Crystal & Space group & Case & Functional & Remark & Result \\
\hline
amorphous Ga2O3 & - & O atom (bonded to 3 Ga; 3.17 Å from the defect) at interstitial H (charge +1; as a hydroxyl; nearest metals Ga at 2.4 Å, Ga at 2.4 Å, Ga at 2.8 Å, Ga at 3.0 Å and Ga at 3.3 Å) & LAK on r2SCAN geometries & such values missed their lab check; a learned potential made the glass & ¹⁷O quadrupole coupling C_Q (eQV_zz/h) 4.05 MHz \\
reaction IrCp(CO)2* → Ir(CO)2* + (Cp)* on Ir(111) precovered with 5.0 O per nm² & - & 1.61 nm² cell & rev-vdW-DF2 & DFT didn't follow the whole path & Ir-C bond length in the transition state (breaking bond) 2.39 Å; transition-state imaginary-mode wavenumber with immobile slab atoms, sign dropped 82 cm-1; net Bader charge of the adsorbate at the transition state -0.07 e; zero-point vibrational energy correction to the forward reaction barrier -0.04 eV \\
rutile GeO2 & P42/mnm & Zn on Ge's site, charge -1, spin 1/2, about D2h symmetry, nucleus: Ge with 6 O at 1.87 to 1.92 Å, 3.42 Å from the atom with the most spin, mean of 4 alike & HSE06 & the isotropic part lacks core polarization & isotropic hyperfine coupling A$_{iso}$ of the ⁷³Ge nucleus 4.70 MHz; anisotropic ⁷³Ge hyperfine coupling constant b (A∥ = a + 2b) -0.18 MHz \\
ZrS$_{2}$-supported ZrSSe layer (Se-Zr-S bottom to top) in the registry halfway between AbC AcB and AbC BaC & - & sites lettered from the bottom, anions in capitals, strained to a common lattice & optB86b-vdW & not checked against measurements; sensitive to the choice of valence shells & total energy relative to the AbC AcB stacking 13.83 meV per unit cell; interlayer separation measured between the facing planes of atoms 3.124 Å \\
reaction ZrCp2Cl2* + SiCl3* → ZrCp2Cl* + SiCl4* on Si-terminated ZrSi2(021) (axes c < a < b) & - & - & rev-vdW-DF2 & this method puts whole depositions too far uphill & ΔE$_{rxn}$ (species adsorbed separately) 1.32 eV \\
baddeleyite (ZrO$_{2}$) & - & C$_{O}$–Si$_{Zr}$, charge +1, spin 1/2, on the O site with 4 Zr at a mean 2.21 Å, about C1 symmetry, nucleus: Si with 3 O at 1.64 to 1.67 Å and 1 C at 1.86 Å, part of the defect, 1.86 Å from the atom with the most spin & r2SCAN on HSE06 geometries & this charge is never the stable one; the isotropic part lacks core polarization & A$_{iso}$(²⁹Si) 39.6 MHz; ²⁹Si dipolar hyperfine coupling T (A∥ = a$_{iso}$ + 2T) -3.41 MHz \\
parallel-aligned 2L GaSe under interlayer sliding from AbbA-BccB to AbbA-CaaC stacking & - & at +4% biaxial strain, sites lettered from the bottom, anions in capitals & r2SCAN+rVV10 & not checked against measurements & cell parameter a (kept at the isolated-layer value, including the applied strain) 3.901 Å; change in the potential step ΔV = V(vacuum above) − V(vacuum below) 18.3 mV; out-of-plane 2D switchable polarisation (magnitude of ΔP$_{z}$/2) 0.081 pC/m; interlayer binding energy per unit area 14.54 meV Å⁻²; interlayer slip barrier 17.70 meV per unit cell; area-normalized sliding barrier 1.343 meV Å⁻² \\
monoclinic HfO$_{2}$ & - & Sc$_{Hf}$–Li$_{i}$, charge +1, spin 1/2, about C1 symmetry, nucleus: O with 3 Hf at 2.04 to 2.16 Å, 2.73 Å from the atom with the most spin & PBEsol on HSE06 geometries & - & a$_{iso}$(¹⁷O) -7.41 MHz; A$_{dip}$(¹⁷O) (A∥ = A$_{iso}$ + 2A_dip) -13.7 MHz; site spin magnetisation (Voronoi-cell integration) 0.088 electrons \\
thermal ALD of Co on Co(0001) from Co(iPr-amd)2, then Al(CH3)3 & - & doses: 10 Pa for 2 s then 100 Pa for 10 s, with 5 s purges, iPr-amd: N,N'-diisopropylacetamidinate & a mean-field microkinetic model on RPBE//rev-vdW-DF2 (worse than guessing on published processes) & this model missed its lab check; the precursor already loosens a ligand as it lands; the model has no sink for the precursor's carbon, so any that stays limits growth; the precursor may be bound too weakly, as this method favours another spin; saturation is unsure, as dense layers rebuild the surface; the cycles deposit an excess of the co-reactant's metal, with solid C favoured; the co-reactant alone keeps depositing its own metal & net areal density of Co atoms added per cycle at 400 °C 0.00 atoms/nm² \\
Hf(NEtMe)4 adsorbed on hydroxylated wurtzite ZnO(0001), with 5.6 bridging OH per nm² & - & coverage 0.69 per nm², intact & HSE06-D3//r2SCAN+rVV10 & not checked against measurements; the slab has an unscreened polarization field; a bond of the surface opens & adsorption energy (negative if bound) -2.86 eV \\
amorphous oxide with a metal composition of In:Ga:Zn = 10:1:1 & - & O atom (bonded to 2 In and 1 Ga; 2.87 Å from the defect) at interstitial H (charge -1; as H on metal; nearest metals In at 1.9 Å, In at 2.2 Å, Ga at 2.9 Å, Zn at 2.9 Å and In at 3.1 Å) & r²SCAN & not checked against measurements; a learned potential made the glass; usually not the lowest form at this charge; without the cell's charged background, about 0.2 eV higher per unit of positive charge; with the core hole its sign may differ & initial-state O 1s binding energy relative to the average for oxygen in the defect-free film 0.10 eV; initial-state contribution to the O 1s binding energy shift, referenced to the same atom with no defect present 0.04 eV \\
the aqueous cleavage of the Cd-S bond of Cd(OH)(H2O)2-SH (a cluster model of CdS) by water & - & 3 further explicit waters, in pure water, hydrolysis & LC-ωPBE-D3(BJ)/SMD//B3LYP-D4 & this method missed its lab check; the metal has fewer neighbors than in many solids, so may react far more easily than its film; the metal may hold too few waters; ωB97M-V's barriers on metals are below measured ones & Gibbs energy of activation at 25 °C taken as the largest increase from the reactants or any preceding minimum 62.8 kJ mol⁻¹; per-bond log10 TST rate (rate in s⁻¹) in water alone at T = 25 °C 1.8 \\
SrZrO$_{3}$ perovskite (2 Y_Sr + 1 Sr vacancy per 8 f.u.) & - & lowest arrangement found, stress-free, space group Pm, pseudocubic axes a ≤ b ≤ c & PBEsol on r2SCAN+rVV10 geometries & not checked against measurements & a-axis Born effective charge averaged over the Y atoms 3.87 e; ⟨Z*$_{bb}$⟩ of Y 3.60 e; average Born effective charge of Y along the c axis 3.70 e; a-axis Born effective charge averaged over the Sr atoms 2.43 e; ⟨Z*$_{bb}$⟩ of Sr 2.45 e; average Born effective charge of Sr along the c axis 2.55 e \\
substitutional P on the Al site at the Σ5(210)[001] symmetric tilt grain boundary of CsCl-type NiAl & - & 1.36 solute atoms per nm² & r2SCAN + Landauer transport & this method missed its lab check on pure metals' clean boundaries; may not be converged & solute-induced increase in specific grain boundary resistance 0.019 fΩ m²; resistance–area product (RA) 0.836 fΩ m²; mean electron reflection probability 45.9 %; Landauer conductance per unit area 0.5497 ×10¹⁵ S/m² \\
a shorted capacitor of polar (Pca21) Hf0.5Zr0.5O2 (111) between Pt(111) electrodes & - & 6 cation planes thick, ordered alloy, fcc Pt strained to fit the film, abrupt single-domain model, polarization counted from cubic fluorite, with Al in place of all the outermost cations and 1/2 O removed for each outermost cation at its top interface, polarized toward the top interface & TASK on r2SCAN+rVV10 geometries & the same calculation in HSE06 missed its lab check; an electrode reconstructed & n-type Schottky barrier with polarisation pointing away from the interface 2.91 eV; E$_{C}$ − E$_{F}$ at the interface that the polarisation points towards 3.43 eV; hole barrier height for polarization directed away from the interface 2.42 eV; p-type SBH (polarization into the interface) 1.91 eV \\
amorphous In-Ga-Zn oxide (In:Ga:Zn = 5:1:3) & - & O atom (bonded to 2 In and 1 Zn; 3.05 Å from the defect) at an O vacancy with one H 3.0 Å away (charge -1; as H on metal; the missing O was bonded to 1 Ga and 2 Zn; the metals nearest to the vacant site are Ga at 1.6 Å, Zn at 1.7 Å, Zn at 2.0 Å, Zn at 3.0 Å and Zn at 3.2 Å) & r²SCAN & not checked against measurements; a learned potential made the glass; it may ionize in a larger cell; metals trap two of the electrons, and in HSE06 such forms are almost never as stable as charge +1; without the cell's charged background, about 0.2 eV higher per unit of positive charge; with the core hole its sign may differ & initial-state O 1s binding energy relative to the average for oxygen in the defect-free film -0.34 eV; initial-state contribution to the O 1s binding energy shift, referenced to the same atom with no defect present -0.05 eV \\
interstitial F atom at the Ru(0001)/CoSi$_{2}$(111) coincidence interface with Si termination on the CoSi$_{2}$ side & - & one solute atom per 0.86 nm², matched at 7:13 surface cells, rotated by 5.2°, Ru strained by 2% and 2% & PBEsol & not checked against measurements; an idealized interface, with no sites tried inside the Ru & segregation energy from its most stable form, which pushes one Co off its site into an interstice, in bulk CoSi2 (negative if bound) (most stable site) -0.34 eV \\
(001)-oriented polar orthorhombic Hf$_{0.5}$Zr$_{0.5}$O$_{2}$ (space group Pca2_1) between short-circuited titanium-terminated TiN(111) electrodes & - & 8 cation planes thick, ordered alloy, rock-salt TiN strained to fit the film, abrupt single-domain model, polarization counted from cubic fluorite, with 1/2 O added for each outermost cation at its top interface, polarized toward the top interface & LDA on r2SCAN+rVV10 geometries & not checked against measurements; electrons in the film probably pin an interface's barrier; the reference film became distorted at an interface & Φ$_{n}$(top interface) − Φ$_{n}$(stoichiometric top interface) 0.12 eV \\
the gas-phase ligand exchange Pt(CH3)2(cod) + AlI3 → Pt(CH3)(cod)I + Al(CH3)I2 & - & cod: 1,5-cyclooctadiene & ωB97M-V//ωB97X-D3(BJ) & - & κ$_{Eck}$ at 100 °C for the highest-lying TS 1; κ$_{Eck}$ at 200 °C for the highest-lying TS 1; κ$_{Eck}$ at 300 °C for the highest-lying TS 1; κ$_{Eck}$ at 400 °C for the highest-lying TS 1 \\
non-crystalline In-Zn oxide of metal composition In:Zn = 5:1 & - & H atom (neighbours Zn at 1.73 Å (which has 3 O), In at 2.13 Å (5 O), In at 2.28 Å (4 O); nearest O at 2.69 and 2.83 Å) at an O vacancy holding one H (charge +1; as H on metal; the missing O was bonded to 2 In and 2 Zn; nearest metals Zn at 1.9 Å, In at 2.2 Å, In at 2.3 Å, Zn at 2.7 Å and In at 3.8 Å) & r²SCAN & such values missed their lab check, which had only other elements; a learned potential made the glass & ²H quadrupole coupling constant C_Q 0.032 MHz; EFG tensor asymmetry 0.64 \\
aqueous-phase hydrolysis of the In-As linkage by H$_{3}$O⁺ in the In(OH)$_{2}$(H$_{2}$O)-AsH$_{2}$ cluster representing InAs & - & 2 further explicit waters, etchant at 1 mol/L, hydrolysis & ωB97M-V/C-PCM//B3LYP-D4 & this method missed its lab check; the metal has fewer neighbors than in many solids, so may react far more easily than its film; the metal may hold too few waters; ωB97M-V's barriers on metals are below measured ones & Gibbs energy of activation at 25 °C taken as the largest increase from the reactants or any preceding minimum 124.3 kJ mol⁻¹; log10 k (Eyring, per bond, k in s⁻¹, 25 °C, 1 M etchant) -9.0 \\
reaction AlI* → Al* + I* on Al-terminated Al3Ta(110) precovered with 17.2 Al per nm² & - & 1.4 nm² cell & r2SCAN+rVV10//rev-vdW-DF2 & the same calculation in rev-vdW-DF2 missed its lab check on clean surfaces' barriers; the surface itself rearranges; the clean surface's value is doubtful & E$_{TS}$(covered) − E$_{TS}$(clean), both relative to the gas phase 0.47 eV \\
gaseous SnCl(NH2) & - & name: amidochlorotin & binary-encounter-Bethe (BEB) theory on G0W0 levels//ωB97X-D3(BJ) & not checked against measurements & electron-impact TICS at 70 eV 10.8 Å²; electron-impact TICS at 100 eV 10.1 Å²; electron-impact TICS at 200 eV 7.64 Å²; electron-impact TICS at 500 eV 4.31 Å²; electron-impact TICS at 1000 eV 2.57 Å² \\
aqueous cleavage of the Si-O bond of Si(OH)2-O in the ring Si(OH)2O(SiH2O)3 (a cluster model of SiO2) by two HF & - & 3 further explicit waters, etchant at 1 mol/L, its parts already together, associative path & r2SCAN-D4/SMD//B3LYP-D4 & this method missed its lab check & ΔG$_{RC}$ relative to isolated reactants (T = 25 °C) 18.3 kJ mol⁻¹; Gibbs free energy of the first transition state (Si-F bond formation) relative to the separated reactants at 25 °C 50.4 kJ mol⁻¹; ΔG of the first intermediate (adduct) vs. separated reactants at 25 °C 40.0 kJ mol⁻¹; second-intermediate free energy referenced to the free reactants (adduct, 25 °C) 17.4 kJ mol⁻¹; G(TS3) − G(separated reactants) at 25 °C for Si–O bond breaking with 4 H transfers 42.6 kJ mol⁻¹; ΔG$_{PC}$ relative to isolated reactants (T = 25 °C) 8.1 kJ mol⁻¹ \\